## 2H-MoS2 (space group P63/mmc), C on S's site next to Ti on Mo's site, 2H polytype, at the measured lattice, charge 0, Cs symmetry
PBEsol results
mean C–Mo distance (defect C to 2 Mo neighbours): 1.999 Å